H diffusion toward the bulk at the Rh(100) surface, most weakly bound H of a 15.5 atoms/nm² adlayer (9 per cell), others left on the surface, from its most stable surface site to the most stable site up to 2.15 Å deep, no tunneling
functional: BEEF-vdW + harmonic transition-state theory on rescaled rev-vdW-DF2 geometries and vibrations
remark: not checked against measurements
log10 of the rate constant in s⁻¹ (200 °C): 5.1
log10 of the rate constant in s⁻¹ (300 °C): 6.5
log10 of the rate constant in s⁻¹ (400 °C): 7.5

monoclinic HfO2, Ir at an interstitial site, charge 0, spin 1/2, about C1 symmetry, nucleus: O with 1 Ir at 2.08 Å and 3 Hf at 2.14 to 2.16 Å, 2.08 Å from the atom with the most spin
functional: r2SCAN on HSE06 geometries
remark: this charge is never the stable one
quadrupole coupling eQVzz/h of ¹⁷O: -4.13 MHz
net spin on the atom (in its Voronoi cell): 0.016 electrons

polar orthorhombic (Pca21) ZrO2 with La on 12.5% of the cation sites and Mo on 6.25% of the cation sites, stress-free, one quasi-random Zr26La4Mo2O64 cell, lowest unconstrained path found for polarization reversal in 32 formula units
functional: DFT-LDA
remark: not checked against measurements; the path passes a structure below both polar states; its saddle is one of uniform reversal
switching barrier: 2.6 meV per formula unit

unpassivated θ-TaN(0001), Ta-terminated, ordered monolayer of the thiol C8H18S (R-SH → RS* + ½ H2, R = octyl), 5.38 molecules per square nanometre, with 2 in the computational cell
functional: r2SCAN+rVV10 on rev-vdW-DF2 geometries
remark: this kind of calculation missed its lab check; such changes were mostly too negative
change in work function on coating: -2.56 eV

α-cristobalite SiO2(101) with 4.9 single silanols per nm², reaction Sn-O-H* + AlMe3 → Sn-O-AlMe2* + CH4 (next cycle's ligand exchange; following O-H* + SnCl4 → O-SnCl3* + HCl and then O-SnCl3* + H2O → O-SnCl2(OH)* + HCl and then O-SnCl2(OH)* + H2O → O-SnCl(OH)2* + HCl and then O-SnCl(OH)2* + H2O → O-Sn(OH)3* + HCl; the grafted Sn is bonded to one O and one OH of the surface), 1.63 nm² cell
functional: HSE06-D3(BJ)//r2SCAN+rVV10
remark: the starting surface has a lower form
calculated gap of the thin slab with its surface states (before the step): 6.18 eV
highest occupied level of the slab (before the step, relative to vacuum): -8.82 eV
lowest unoccupied level of the slab (before the step, relative to vacuum): -2.64 eV
calculated gap of the thin slab with its surface states (at the transition state): 4.36 eV
calculated gap of the thin slab with its surface states (after the step, with any gaseous product gone): 3.96 eV
highest occupied level of the slab (after the step, with any gaseous product gone, relative to vacuum): -6.66 eV

amorphous In-Ga-Zn oxide (In:Ga:Zn = 3:2:1), O atom (bonded to 2 In and 1 Zn; 3.96 Å from the defect) at an O vacancy holding one H (charge +1; as H on metal; the missing O was bonded to 1 In, 1 Ga and 2 Zn; nearest metals In at 2.0 Å, Zn at 2.1 Å, Zn at 2.3 Å, Ga at 2.5 Å and In at 3.6 Å)
functional: DFT (r2SCAN)
remark: not checked against measurements; a learned potential made the glass; includes a lasting rearrangement of the glass; without the cell's charged background, about 0.2 eV higher per unit of positive charge; with the core hole its sign may differ
initial-state O 1s binding-energy shift (relative to its element's mean in the defect-free film): -0.14 eV
initial-state O 1s binding-energy shift (relative to the same atom without the defect): -0.05 eV

non-crystalline In–Ga–Zn oxide with [In]:[Ga]:[Zn] = 2:3:1, In atom (bonded to 6 O; 3.91 Å from the defect) at interstitial H (charge -1; as H on metal; nearest metals In at 1.7 Å, In at 3.0 Å, Ga at 3.1 Å, Ga at 3.3 Å and Ga at 3.6 Å)
functional: HSE06 on r2SCAN geometries
remark: such values missed their lab check, which had only other elements; a learned potential made the glass; usually not the lowest form at this charge
quadrupole coupling C_Q of ¹¹⁵In: -91 MHz

the second transition state in the aqueous cleavage of the Si-C bond of SiF3-CH2SiH3 (a cluster model of SiC or SiCO) by HF with H3O⁺, 3 further explicit waters, etchant at 1 mol/L, its parts already together, associative path; at this point: Si-C breaks and H transfer
functional: B3LYP-D4/C-PCM
Si-C distance (bond to the leaving group): 1.939 Å
magnitude of the imaginary frequency: 566 cm-1

AlN, Hf-vacancy pair (Hf_Al–V_Al), charge 0, spin 1, about Cs symmetry, nucleus: Al with 4 N at 1.87 to 1.89 Å, 1.87 Å from the atom with the most spin, mean of 2 alike, the higher in isotropic coupling's size of 2 such
functional: PBEsol on HSE06 geometries
quadrupole coupling eQVzz/h of ²⁷Al: 2.88 MHz
net spin on the atom (in its Voronoi cell): 0.001 electrons

reaction Ir(hfac)(CO)2* → Ir(hfac)(CO)* + CO* on Ir(211) precovered with 7.7 CO per nm², 1.82 nm² cell, hfac: hexafluoroacetylacetonate
functional: rev-vdW-DF2
Ir-C distance in the transition state (breaking bond): 2.40 Å
magnitude of the transition state's imaginary frequency (rigid slab): 197 cm-1
net Bader charge on the adsorbate in the transition state: -0.65 e
zero-point correction to the forward barrier: -0.02 eV

amorphous In-Zn mixed oxide with a molar In-to-Zn ratio of 1:5, Zn atom (bonded to 4 O; 3.43 Å from the defect) at an O vacancy holding two H (charge +2; as one H on metal and a hydroxyl; the missing O was bonded to 4 Zn; nearest metals Zn at 1.7 Å, Zn at 2.0 Å, Zn at 2.2 Å, Zn at 2.6 Å and In at 3.1 Å)
functional: DFT (r2SCAN)
remark: such values missed their lab check; a learned potential made the glass; includes a lasting rearrangement of the glass
quadrupole coupling C_Q of ⁶⁷Zn: 18.5 MHz
field-gradient asymmetry η: 0.64

4H-CSi, As-Cl pair (As_Si–Cl_C), 4H polytype, charge +1, spin 1/2, on the hexagonal site of C and the hexagonal site of Si, about Cs symmetry, nucleus: Si with 3 C at 1.83 Å and 1 Cl at 2.45 Å, with the most spin
functional: DD-PBE0 on HSE06 geometries
net spin on the atom (in its Voronoi cell): 0.284 electrons

Hf(CH3)Cp2 adsorbed on Si-terminated HfSi(210) (axes b < c < a)
functional: rev-vdW-DF2
shortest bond from adsorbate Hf to surface Si: 2.67 Å
shortest bond from adsorbate Hf to surface Hf: 3.21 Å
shortest bond from adsorbate C to surface Hf: 2.46 Å
shortest bond from adsorbate H to surface Hf: 2.19 Å
longest Hf-C bond length within the adsorbate: 2.58 Å
longest C-C bond length within the adsorbate: 1.44 Å

interstitial H near the interface between nitrided SiO2 and the (11-20) face of 4H-SiC, on the a-SiO2 side, 2.1 Å from interface 1, bonds: 1 N at charge +1, 1 Si at charge -1
functional: HISS
remark: one site in one model; shallow levels aren't counted; its depth differs with its charge
stable charge with the Fermi level at the VBM of 4H-SiC: 1 e
stable charge with the Fermi level at the CBM of 4H-SiC: -1 e

Si(100)-(2×1) with two F atoms per dimer, one at each end, surface Si atom (bonded to 3 Si, and to N of the adsorbate; 1.4 Å below the adsorbate-free surface's top heavy atom) beside reacted Ta(NMe2)5 (split into C8H24FN4Ta (with F from the slab, with no bond to the surface) and C2H6N (on Si)), areal coverage of 0.85 per square nanometer
functional: r2SCAN on r2SCAN+rVV10 geometries
remark: other products may be lower; less sure, as electrons probably drifted into a level that the hole pulls down
Bader charge of Si (with the core hole, counting its charge): -0.21 e

otherwise H-covered diamond(001)-2×1, reaction Br* + H* → HBr(g) (recombinative desorption) at the two atoms of one dimer (C-Br and C-H), 1.01 nm² supercell
functional: ωB97M-V//r2SCAN+rVV10 with a CCSD(T) cluster correction
remark: r2SCAN+rVV10 missed its lab check on barriers; a higher saddle may lie on the way; a lower path may exist; the products lie above the transition state; the saddle covers only part of the step; the saddle may be that of another motion; the surface rearranged as it relaxed
activation barrier: 2.91 eV
overall barrier (largest rise from any state to a later one, desorption included): 3.22 eV